interstitial H near the β-Ga<sub>2</sub>O<sub>3</sub>(-201)/a-SiO<sub>2</sub> interface, distance to interface 2 = 1.6 Å, in a-SiO<sub>2</sub>, CN(O) = 1 at q = +1, CN(Ga) = 1 at q = -1; HSE06 hybrid DFT (remark: one site in one model; one charge is only metastable; the H stays a proton, with its electrons on the stack's own atoms; not converged with the cell's size; its depth differs with its charge; this method missed its lab check); transition level above valence band of β-Ga2O3 (+1/0): 5.77 eV; transition level below conduction band of β-Ga2O3 (+1/0): -1.58 eV; transition level above valence band of amorphous SiO2 (+1/0): 6.18 eV; transition level below conduction band of amorphous SiO2 (+1/0): 1.29 eV